Relaxed structures from a DFT study of the aqueous equilibrium [Sn(SO4)(H2O)3] + SO4²⁻ ⇌ [Sn(SO4)2(H2O)2]²⁻ + H2O; ligand, in any protonation state: sulfate

They can include metastable forms and fragments. Learned potentials proposed many of the starting structures.

A dissolved species (4 H, 10 O, 2 S and 1 Sn atoms, charge -2, singlet), relaxed in B3LYP-D4 in a continuum of water:
17
pbc="F F F"
Sn -0.934 -1.091 1.269
O -0.672 -2.375 -0.693
S 0.009 -1.995 -1.996
O -0.688 -0.792 -2.531
O -0.071 -3.117 -2.932
O 1.424 -1.653 -1.678
O 0.214 3.268 2.755
S 0.176 2.211 1.744
O -0.517 0.987 2.317
O 1.549 1.798 1.34
O -0.592 2.639 0.542
O -1.603 0.367 -0.337
O 1.263 -0.768 0.803
H -1.258 1.289 -0.154
H -1.29 0.074 -1.242
H 1.473 -1.032 -0.14
H 1.517 0.192 0.934

A dissolved species (2 H, 9 O, 2 S and 1 Sn atoms, charge -2, singlet), relaxed in B3LYP-D4 in a continuum of water:
14
pbc="F F F"
Sn -1.274 0.808 0.249
O 0.911 0.711 0.156
S 1.831 0.575 1.388
O 1.669 -0.82 1.883
O 1.369 1.541 2.396
O 3.2 0.826 0.938
O -1.353 -0.77 -1.306
S -1.07 -0.031 -2.633
O -0.929 1.396 -2.184
O -2.215 -0.202 -3.528
O 0.174 -0.542 -3.207
O -0.944 -1.172 1.593
H 0.034 -1.199 1.806
H -1.402 -1.122 2.448

A dissolved species (8 O, 2 S and 1 Sn atoms, charge -2, singlet), relaxed in B3LYP-D4 in a continuum of water:
11
pbc="F F F"
Sn 1.156 -1.347 0.084
O -0.083 -1.145 -2.014
S 0.205 0.328 -2.194
O 1.105 0.626 -0.979
O -1.018 1.122 -2.101
O 0.948 0.577 -3.427
O 1.02 0.056 2.077
S -0.488 0.002 2.174
O -0.848 -0.922 0.994
O -0.916 -0.616 3.427
O -1.081 1.319 1.96

A dissolved species with 12 outer waters (28 H, 22 O, 2 S and 1 Sn atoms, charge -2, singlet), relaxed in B3LYP-D4 in a continuum of water:
53
pbc="F F F"
Sn -0.149 -0.906 1.392
O 1.116 -2.581 -0.114
S 2.304 -2.32 -1
O 1.949 -1.205 -1.934
O 2.635 -3.534 -1.757
O 3.433 -1.877 -0.14
O 0.849 3.481 2.914
S 1.06 2.358 1.999
O 0.109 1.233 2.38
O 2.444 1.831 2.093
O 0.765 2.738 0.592
O 0.394 0.297 -0.455
O 2.23 -0.859 2.087
H 0.642 1.239 -0.277
H 1.052 -0.127 -1.075
H 2.786 -1.236 1.36
H 2.476 0.096 2.171
O -2.384 -1.621 -1.733
H -2.01 -2.497 -1.446
H -3.235 -1.827 -2.15
O -2.461 0.092 0.449
H -2.537 -0.486 -0.348
H -2.268 1.003 0.108
O -1.103 5.457 2.458
H -1.916 4.938 2.28
H -0.413 4.776 2.596
O 0.394 -4.216 -3.458
H 1.215 -4.085 -2.94
H 0.115 -3.3 -3.676
O -3.286 3.785 1.89
H -4.23 3.988 1.966
H -3.141 2.943 2.396
O -0.361 0.672 -5.341
H 0.267 0.449 -6.043
H -0.318 -0.094 -4.717
O -1.105 -3.921 -1.052
H -0.747 -4.201 -1.922
H -0.322 -3.489 -0.639
O -2.607 1.413 3.044
H -1.632 1.482 2.945
H -2.85 0.811 2.317
O -0.262 -1.452 -3.586
H -1.037 -1.426 -2.981
H 0.519 -1.327 -2.999
O -1.929 2.684 -0.289
H -1.006 2.79 0.024
H -2.472 3.154 0.381
O 1.864 -2.354 4.422
H 2.048 -1.846 3.602
H 1.903 -3.282 4.147
O 3.977 0.998 -0.22
H 3.433 1.324 0.523
H 3.805 0.037 -0.245

A dissolved species with 12 outer waters (24 H, 20 O, 2 S and 1 Sn atoms, charge -2, singlet), relaxed in B3LYP-D4 in a continuum of water:
47
pbc="F F F"
Sn 0.94 -1.561 0.13
O -2.107 -1.879 0.9
S -1.629 -1.173 2.105
O -2.197 0.179 2.201
O -1.905 -1.952 3.335
O -0.11 -1.055 1.992
O 1.09 0.736 0.117
S 1.236 1.535 -1.155
O 1.135 0.608 -2.3
O 2.561 2.204 -1.135
O 0.156 2.548 -1.186
O -1.618 -0.704 5.814
H -0.697 -0.407 5.838
H -1.717 -1.119 4.929
O 2.92 3.567 -3.642
H 2.88 3.157 -2.754
H 2.231 3.083 -4.147
O 1.224 -3.727 1.492
H 0.978 -3.66 2.456
H 2.104 -4.133 1.457
O 4.334 0.735 0.362
H 5.017 0.394 -0.235
H 3.745 1.289 -0.208
O 0.319 -3.472 4.014
H -0.507 -2.966 3.83
H 0.019 -4.316 4.385
O -1.51 2.712 -3.43
H -0.887 2.75 -2.67
H -1.917 1.823 -3.32
O 2.816 -1.167 1.37
H 3.431 -0.464 0.982
H 3.352 -1.959 1.537
O -2.275 1.581 -0.189
H -1.374 1.917 -0.386
H -2.222 1.113 0.674
O 0.89 1.892 -4.768
H 0.017 2.286 -4.557
H 1.046 1.324 -3.981
O -3.579 3.646 -1.616
H -2.955 3.497 -2.355
H -3.286 2.977 -0.963
O -2.531 0.223 -2.566
H -3.469 0.058 -2.74
H -2.505 0.604 -1.654
O -1.342 -4.578 0.555
H -1.695 -3.67 0.664
H -0.406 -4.479 0.817

A dissolved species with 12 outer waters (30 H, 23 O, 2 S and 1 Sn atoms, charge -2, singlet), relaxed in B3LYP-D4 in a continuum of water:
56
pbc="F F F"
Sn -1.461 -0.567 0.103
O -0.727 -1.745 -1.839
S 0.324 -1.369 -2.865
O -0.136 -0.145 -3.559
O 0.483 -2.496 -3.797
O 1.595 -1.112 -2.139
O -0.341 3.768 2.181
S -0.243 2.764 1.118
O -1.13 1.582 1.46
O 1.145 2.24 0.999
O -0.7 3.308 -0.185
O -1.53 1.141 -1.575
O 0.791 -0.281 0.243
H -1.189 2.005 -1.233
H -1.006 0.886 -2.371
H 1.249 -0.532 -0.604
H 1.061 0.646 0.488
O -0.544 -2.654 1.726
H 0.281 -2.346 2.17
H -1.239 -2.515 2.411
O 3.354 0.981 -2.765
H 2.754 1.464 -3.379
H 2.816 0.2 -2.517
O -0.661 -4.241 -0.566
H -0.574 -3.842 0.327
H -0.765 -3.451 -1.136
O -3.424 1.824 3.031
H -2.671 1.735 2.406
H -3.625 0.915 3.297
O -0.44 0.288 3.814
H -0.598 1.039 4.422
H -0.618 0.692 2.935
O 3.178 2.949 -0.805
H 3.269 2.184 -1.422
H 2.502 2.676 -0.149
O -1.339 2.868 4.706
H -0.895 3.248 3.92
H -2.184 2.543 4.33
O -2.282 -1.77 3.712
H -3.095 -1.422 3.315
H -1.696 -0.982 3.822
O -1.626 -4.368 -3.917
H -1.647 -4.74 -3.023
H -0.907 -3.702 -3.88
O 1.065 4.113 -2.216
H 0.388 3.886 -1.545
H 1.902 3.831 -1.778
O 1.534 -1.548 3.211
H 0.931 -0.845 3.546
H 1.757 -2.079 3.99
O 1.298 2.197 -4.218
H 1.1 2.868 -3.522
H 0.755 1.413 -3.994
O 1.565 -4.761 -2.254
H 0.874 -4.697 -1.56
H 1.321 -4.045 -2.871
